When BiGa₆PO₁₄ [#160] is calculated with SevenNet-0 (machine-learned potential) (remark: doubtful: the cell and its end members may not have kept one structure), the alloy formation enthalpy from the R3m parent compounds Ga₃PO₇ and Ga₃BiO₇ is 18.23 meV per atom.